| compound | system | functional | ⟨S²⟩(R = 0.3 Å) | ⟨S²⟩(R = 0.35 Å) | ⟨S²⟩(R = 0.4 Å) | ⟨S²⟩(R = 0.45 Å) | ⟨S²⟩(R = 0.5 Å) | ⟨S²⟩(R = 0.6 Å) |
|---|---|---|---|---|---|---|---|---|
| isolated V⁰–Bi⁰ atom pair | lowest-energy state found, separate α and β spatial orbitals | scalar-relativistic r²SCAN | 2.00 | 0.00 | 0.00 | 0.12 | 0.31 | 0.00 |